Calculated properties

monoclinic In₂Au₆Ag [No. 12] / HSE06 hybrid DFT / density of states within about 0.2 eV of the Fermi energy 0.244 states/eV per atom
monoclinic Au₅Si [No. 12] / r2SCAN meta-GGA / atomic volume 17.8 A^3/atom
orthorhombic SnZr [No. 63] / PET-OMat-S (machine-learned potential) / atomic volume 23.4 A^3/atom
monoclinic PtNi₃Co₂Ge₆ [No. 6] / r2SCAN meta-GGA / ρ 9.625 g/cm3 / mean NN distance 2.389 Å / cell length a 5.856 Å / lattice constant b 3.361 Å / lattice parameter c 8.112 Å / β angle of the conventional unit cell 92.26 °
monoclinic SnMg₈Si₃O₁₆ [No. 6] / PBEsol+U / computed min. direct gap 3.550 eV
monoclinic Al₄BaS₇ [No. 15] / MACE-MPA-0 (machine-learned potential) / bulk modulus K 38 GPa
rhombohedral In₂Li₃ [No. 166], (0001)-plane biaxial strain: +0.5% / LAK / density of states within about 0.2 eV of the Fermi energy 0.194 states/eV per atom
La3Au2Si4 [C2/m] / HSEsol / computed VBM–CBM gap 0.00 eV
rhombohedral PbNS₃ [No. 148] / rev-vdW-DF2 / formation energy per atom 0.09 eV per atom
hexagonal CuCaAs [No. 187] / DFT-LDA / min. optical phonon freq. at Γ (imag. as negative) 108.5 cm⁻¹
CdCr2Te4 [Fd-3m] / HSE03 / net magnetic moment μ 0.86 μ_B/atom
trigonal SnAl₂SrBa₂S₉ [No. 164] / DFT (PBEsol) / density of states within about 0.4 eV of the Fermi energy 0.530 states/eV per atom